Computed values

compound  symmetry  case  theory  remark  result
Hf₅Ge₃N  P6₃/mcm  neutral interstitial C atom, 36-atom cell  vdW-DF3-opt2  -  mean density of states in a window of roughly ±0.4 eV centred on E_F 0.386 states/eV per atom
NiAlP  F4̄3m  -  HSE06  doubtful: it includes the strain energy of another functional's geometry  formation energy from the elements -0.62 eV atom⁻¹
MnFe4Pt3Ni4  Pmmm  neutral Fe vacancy (site 1 of 3), 48-atom cell, from the pure elements  PBEsol  -  defect formation energy 1.50 eV
Y₂O₂BrI  P4mm  substitutional Se impurity at the Br site, 1 in 4  SCAN+rVV10  doubtful: differences from other cells or methods may come from unequal k-meshes, smearings or other settings  largest on-site spin moment 0.500 μ_B
CoAuSn₄  -  (101̄0)-oriented slab, about 8 Å thick ({211} on the underlying cubic axes), with Sb for the outermost Sn  BEEF-vdW  -  calculated energy band gap 0.00 eV
Ti₆RuCu₅  P4mm  neutral Ti-on-Ru antisite defect, 48-atom cell, from the pure elements  PET-OMat-S (machine-learned potential)  -  defect formation energy 0.86 eV
CdZn₃S₂Te₂  P3m1  neutral Cd vacancy, 32-atom cell, from the pure elements  LDA  doubtful  defect formation energy 2.69 eV
CaSn2O5  Cmcm  -  HSE06  -  calculated largest energy gap near the Fermi level 3.287 eV; calculated occupied-unoccupied gap 3.287 eV
Pd₆AuZn₂  -  (010)-oriented slab, about 11 Å thick ({001} on the underlying tetragonal axes), with Ni for the outermost Pd  r2SCAN  doubtful  workfunction 4.41 eV
Mo₂Ru₃Ni  P3m1  (112̄0) slab, 5.4 Å film  HSE06  -  workfunction 4.35 eV
TiTaWAl  F4̄3m  substitutional Sc impurity at the Ti site, 1 in 8  r2SCAN  -  mean density of states in a window of roughly ±0.4 eV centred on E_F 0.457 states/eV per atom
Mg₂ZrRh  I4/mmm  (100) slab, 4.3 Å film  PBEsol  -  mean density of states in a window of roughly ±0.2 eV centred on E_F 0.792 states/eV per atom
Ga₂Se₃  I4₁md  neutral Se vacancy (3-fold site), 40-atom cell, Ga-rich  SOGGA  doubtful: it includes the strain energy of another functional's geometry  defect formation energy 1.32 eV
Sc2ZrAlSi  P4/mmm  -  PBEsol  -  mean density of states in a window of roughly ±0.4 eV centred on E_F 0.538 states/eV per atom; VRH shear modulus G 47.44 GPa; aggregate Young's modulus Y (VRH) 117.8 GPa; stiffness matrix element C11 201.4 GPa; stiffness matrix element C12 5.97 GPa; stiffness matrix element C13 8.36 GPa
Nb₄Ru₄C₃N  I4mm  -  GAM  -  mean density of states in a window of roughly ±0.4 eV centred on E_F 0.659 states/eV per atom
ThSi2-type YSi₂  -  (110) slab, 8.3 Å film  PBEsol  -  surface energy 0.89 J/m²
Li₈Be₄Sn₃Ge  P4̄3m  -  PBEsol  -  formation energy from the elements -0.20 eV atom⁻¹
ordered Hf₀.₈Ti₀.₂N  I4/m  (110) slab, 14.9 Å film  HSE06  doubtful: it includes the strain energy of another functional's geometry  surface energy 2.41 J/m²
Rh2Al5  P63/mmc  W substituting for Rh (12-fold site), 1 in 8  PBEsol  -  mean density of states in a window of roughly ±0.4 eV centred on E_F 0.312 states/eV per atom
YPd₂Sb  P6₃/mmc  -  SevenNet-0 (machine-learned potential)  -  stiffness matrix element C44 28.27 GPa; polycrystalline Poisson's ratio ν (Hill average) 0.388; aggregate compressional wave velocity V_P 4.203 km/s; aggregate shear-wave velocity V_S 1.798 km/s; θ_D from elastic constants 220.3 K
In₅NAs₃Sb  R3m  (112̄0) slab, 6.3 Å film  r²SCAN+SOC  doubtful: it includes the strain energy of another functional's geometry  surface energy 0.44 J/m²
Cd₄Zn₂S₅Te  P3m1  neutral Cd-on-Zn antisite defect (next to 4 S), 36-atom cell  DSH  -  calculated largest energy gap near the Fermi level 1.562 eV; calculated occupied-unoccupied gap 1.562 eV
La3YSi4  Amm2  -  r2SCAN  -  bulk modulus 72 GPa
Au₆CuAl₂  Fmmm  (010) slab, 11.2 Å film  HSE06  doubtful: it includes the strain energy of another functional's geometry  surface energy 0.74 J/m²